{"formula": "ordered Mg₀.₂Cd₀.₈Se", "sg": "No. 160", "case": "at T = 300 K", "xc": "r²SCAN+rVV10", "size of cubic forces relative to harmonic forces in per cent for classical thermal motion": 24, "100 × τ_4ph⁻¹/τ_total⁻¹ for heat-carrying modes": 31, "percentage of lattice thermal conductivity from wave-like tunnelling": 2}